When a 2D sheet of Sb6S4Te5 (space group Cm, No. 8) (2 monolayers) is calculated with HSE06+D3(BJ), the CBM effective mass is 0.15 m_e.
We ran v2-sregTM on a 2D sheet of beta-copper iodide (space group P-3m1, No. 164) (1-layer-thick film) and found that its CBM effective mass is 0.33 m_e.
We ran DFT (r2SCAN) on Cs2SnHgBr6 (space group R-3, No. 148) (remark: doubtful) and found that its CBM effective mass is 0.18 m_e.
When a sheet of InTe (space group R-3m) (3 layers) is calculated with HSEsol, the CBM effective mass is 0.12 m_e.
We ran DFT (LDA) on HfSeH2 (space group R-3m, No. 166) and found that its CBM effective mass is 0.45 m_e.
When InGa5Se5S (space group Cm) is calculated with r2SCAN+D3(BJ), the CBM effective mass is 0.15 m_e.
When Pb4CdTeSSe3 (space group Pm, No. 6) is calculated with DFT-PBEsol, the CBM effective mass is 0.15 m_e.
We ran MS0 on LiAgSO4 (space group I-4) and found that its CBM effective mass is 0.64 m_e.
We ran optB88-vdW on Cs2SiH2F4 (space group C2/m) and found that its CBM effective mass is 0.70 m_e.
When a sheet of At2Br (space group C2) (3 layers) is calculated with HSE06+D3(BJ), the CBM effective mass is 0.60 m_e.
When LiCdHgGaTe4 (space group I-4, No. 82) is calculated with DFT (r2SCAN), the CBM effective mass is 0.12 m_e.
We ran hybrid DFT (HSE06) on AgHg2GaS4 (space group I-42m, No. 121) and found that its CBM effective mass is 0.12 m_e.